Simulation summary

* bilayer of PtSSe (Se-Pt-S from the bottom) on H-MoTe2 in AbA AbC stacking, registry given bottom first, anions in caps, strained to a shared lattice constant a: HSE06-D3(BJ) on r²SCAN+rVV10 geometries (remark: not checked against measurements; sensitive to the layer spacing, which this method didn't relax) energy relative to AbA BcA stacking 179.42 meV per unit cell